Computed values

Formula & Case & Method & Remark & Transition-state destabilization relative to the clean surface, both energies referenced to the gas (positive = less stable) [eV] \\
\hline
HCOOH* dissociation to HCO* + OH* on Ru(10-15) with 1.8 acac/nm² preadsorbed & 1.69 nm² cell, acac: acetylacetonate & rev-vdW-DF2 & this method missed its lab check on clean surfaces' barriers; the clean surface's value is doubtful; the clean surface's cell may differ in width & -0.25 \\